Calculated properties

* V2CrO3F3 (space group P21): PBE+U magnetic moment 0.78 μB per atom
* monoclinic vanadium platinum telluride (VPtTe₄) (space group P2/m), +6.75% shear strain between [100] and [010]: LDA magnetic moment 0.25 μB per atom
* rhombohedral yttrium iron oxide (YFeO₃) (space group R-3): r²SCAN magnetic moment 0.00 μB per atom
* orthorhombic CoFePt₂Ni₄ intermetallic (space group Pmmm), -0.8% biaxial strain in the (001) plane: LDA magnetic moment 0.93 μB per atom
* monoclinic hafnium titanium vanadium oxide (HfTi₂VO₈) (space group Pm), +0.8% uniaxial strain along [100]: r²SCAN magnetic moment 0.08 μB per atom
* monoclinic CoAu₂Cu₃ intermetallic (space group P2/m): PBE magnetic moment 0.27 μB per atom
* monoclinic Mn₃IrCu₂Al₆ intermetallic (space group P2/m), at 4.5 GPa: revTPSS magnetic moment 0.52 μB per atom
* orthorhombic manganese lead oxide (MnPbO₄) (space group Cmmm): HSE06 magnetic moment 0.50 μB per atom
* cubic manganese nitride (Mn₄N) (space group Pm-3m), +2.4% biaxial strain in the (111) plane: r²SCAN magnetic moment 2.27 μB per atom [measured: unstrained Mn4N (Pm-3m): saturation moment per atom = 0.234 μB (4.2 K, ferromagnetic component, neutron diffraction)]
* tetragonal Fe₆CoPt intermetallic (space group P4/mmm), -0.5% biaxial strain in the (001) plane: PBE magnetic moment 2.25 μB per atom
* orthorhombic MgCoGeO₄ (space group Imma), +1% biaxial strain in the (010) plane: LDA magnetic moment 0.00 μB per atom
* orthorhombic NdOBr (space group Cmme), +1.5% uniaxial strain along [100]: PBEsol magnetic moment 0.00 μB per atom